a-HfO2-Al2O3-La2O3-ZrO2 (molar ratio 45.2:19.9:17.1:17.8) by r²SCAN+rVV10 (remark: a learned potential made the glass; this method failed its lab check; its conductivities tend to be low) => Allen–Feldman thermal conductivity κ_AF at T = 600 K 0.918 W m-1 K-1